{"compound": "V2B3 on Ge(111)", "method": "r²SCAN with HSE06 band edges", "remark": "this method failed its lab check", "electron barrier [eV]": 0.74, "hole barrier [eV]": -0.09}
{"compound": "4H-SiC channel with a Sc₀.₈B₀.₂O₁.₅ dielectric", "method": "dielectric-dependent PBE0", "remark": "a learned potential made the glass", "calculated insulator gap [eV]": 6.431}
{"compound": "interface of BaₓSr₁₋ₓHfO₃ (x = 0.5) with BaₓCa₁₋ₓZrO₃ (x = 0.5) on Ba₀.₅Pb₀.₅Zr₀.₅Ti₀.₅O₃(001)", "method": "a dielectric-dependent hybrid + SOC", "hole barrier from the first layer into the second [eV]": 0.021, "calculated first layer's gap [eV]": 6.008, "calculated second layer's gap [eV]": 5.551}
{"compound": "film of Fm3̄m NbC(100) on I4/mmm Pt₂Si(112)", "method": "r²SCAN+rVV10", "work of separation [J/m²]": 1.94, "shortest distance across [Å]": 2.01, "contact potential [eV]": -1.64}